DFT results

We ran r2SCAN meta-GGA on the Cu Σ17(410) grain boundary and found that its γ_GB is 0.98 J/m2, its grain boundary expansion is 0.291 Å and its specific grain boundary resistance is 0.126 fΩ m².
We ran r2SCAN meta-GGA on an intergranular boundary parallel to (101̄1) in Ru and found that its γ_GB is 0.571 J/m2 and its grain boundary expansion is 0.0591 Å.